Simulation summary

formula  space group  case  functional  off-center displacement of Ag [Å]
4H-SiC  P63mc  Ag on C's site, 4H polytype, hexagonal (h) C site, charge +3  r2SCAN  0.10